Simulation summary

harmonic transition-state theory on optB88-vdW//rev-vdW-DF2 run on reaction (CH3)2NNH2* → N(CH3)2* + NH2* on Mo(110) precovered with 4.5 N(CH3)2 per nm², slab area 1.12 × 10⁻¹⁴ cm² per cell (remark: the same calculation in rev-vdW-DF2 missed its lab check on clean surfaces' barriers; the layer rearranges into a higher form than its reference, and a lower one may exist; only an estimate, as no saddle converged; may be too fast, as any rise to the separated fragments isn't counted) finished: base-10 logarithm of the forward reaction rate constant in s⁻¹ at 200 °C = 9.4, base-10 logarithm of the forward reaction rate constant in s⁻¹ at 300 °C = 10.2, base-10 logarithm of the forward reaction rate constant in s⁻¹ at 400 °C = 10.8
harmonic transition-state theory on rev-vdW-DF2 run on the reaction Rh(hfac)(CO)2* → Rh(CO)2* + hfac* on Rh(111) precovered with 23.5 B per nm², 1.57 nm² cell, hfac: hexafluoroacetylacetonate (remark: this method missed its lab check on clean surfaces' barriers; the surface itself rearranges; the layer has a lower arrangement that the search missed; the saddle has no imaginary mode on a rigid slab; the search may have missed a lower arrangement of the layer; DFT didn't follow the whole path; an earlier saddle may be higher; may be too fast, as any rise to the separated fragments isn't counted) finished: base-10 logarithm of the forward reaction rate constant in s⁻¹ at 200 °C = 8.6, base-10 logarithm of the forward reaction rate constant in s⁻¹ at 300 °C = 9.2, base-10 logarithm of the forward reaction rate constant in s⁻¹ at 400 °C = 9.6
harmonic transition-state theory on rev-vdW-DF2 run on step cyclo[C(CF₃)CHC(CF₃)OSiHO]* → SiHOC(CF₃)(CHC(CF₃)(O))* on the Ir(111) slab (remark: this method missed its lab check on barriers) finished: base-10 logarithm of the forward reaction rate constant in s⁻¹ at 200 °C = 5.2, base-10 logarithm of the forward reaction rate constant in s⁻¹ at 300 °C = 6.6, base-10 logarithm of the forward reaction rate constant in s⁻¹ at 400 °C = 7.5, lg(k_rev/s⁻¹) at 300 °C = 10.5
harmonic transition-state theory on optB88-vdW//rev-vdW-DF2 run on reaction Ru(MeCp)2* → Ru(cyclo[C(CH2)CHCHCHCH])(MeCp)* + H* on Ru(0001) precovered with 7.5 O per nm², slab area 1.59 × 10⁻¹⁴ cm² per cell (remark: the same calculation in rev-vdW-DF2 missed its lab check on clean surfaces' barriers; the barrier may be too high, as the path starts above the reactants' lowest state; may be too fast, as any rise to the separated fragments isn't counted) finished: base-10 logarithm of the forward reaction rate constant in s⁻¹ at 200 °C = 3.2, base-10 logarithm of the forward reaction rate constant in s⁻¹ at 300 °C = 4.9, base-10 logarithm of the forward reaction rate constant in s⁻¹ at 400 °C = 6.1
harmonic transition-state theory on optB88-vdW//rev-vdW-DF2 run on the reaction Ru(acac)2(CO)2* → Ru(acac)(CO)2* + acac* on Al-terminated RuAl(100) precovered with 4.3 C2H5 per nm², 1.61 nm² cell, acac: acetylacetonate (remark: the same calculation in rev-vdW-DF2 missed its lab check on clean surfaces' barriers; only an estimate, as no saddle converged; may be too fast, as any rise to the separated fragments isn't counted) finished: base-10 logarithm of the forward reaction rate constant in s⁻¹ at 200 °C = 9.3, base-10 logarithm of the forward reaction rate constant in s⁻¹ at 300 °C = 10.4, base-10 logarithm of the forward reaction rate constant in s⁻¹ at 400 °C = 11.2
harmonic transition-state theory on RPBE//rev-vdW-DF2 run on AlH(CH₃)₂* → Al(CH₃)₂* + H* on Al/Ni-terminated NiAl(110) with 3.0 Me-amd per nm², 1.64 nm² cell, Me-amd: N,N'-dimethylacetamidinate (remark: the reactant is unbound in this method, so this means little) finished: base-10 logarithm of the forward reaction rate constant in s⁻¹ at 200 °C = 13.0, base-10 logarithm of the forward reaction rate constant in s⁻¹ at 300 °C = 13.1, base-10 logarithm of the forward reaction rate constant in s⁻¹ at 400 °C = 13.1
harmonic transition-state theory on r²SCAN+rVV10//rev-vdW-DF2 run on reaction Ta((CH3)3CN)(HN(CH3)2)(N(CH3)2)2(NH2)* → Ta((CH3)3CN)(N(CH3)2)2(NH2)* + HN(CH3)2* on N-terminated ε-TaN(10-11) (remark: the same calculation in rev-vdW-DF2 missed its lab check on barriers; the barrier may be too low, as DFT didn't follow the whole path) finished: base-10 logarithm of the forward reaction rate constant in s⁻¹ at 200 °C = 12.5, base-10 logarithm of the forward reaction rate constant in s⁻¹ at 300 °C = 12.5, base-10 logarithm of the forward reaction rate constant in s⁻¹ at 400 °C = 12.5, log10 of the site-normalized backward rate constant in s⁻¹ at unit coverages, 300 °C = -8.3
harmonic transition-state theory on rev-vdW-DF2 run on surface reaction AlH(CH₃)₂Cl* → AlH(CH₃)Cl* + CH₃* on η2 CuAl(001) (Al/Cu termination, b < c < a setting) (remark: this method missed its lab check on barriers) finished: base-10 logarithm of the forward reaction rate constant in s⁻¹ at 200 °C = 9.3, base-10 logarithm of the forward reaction rate constant in s⁻¹ at 300 °C = 9.6, base-10 logarithm of the forward reaction rate constant in s⁻¹ at 400 °C = 9.9, log10 of the site-normalized backward rate constant in s⁻¹ at unit coverages, 300 °C = 6.6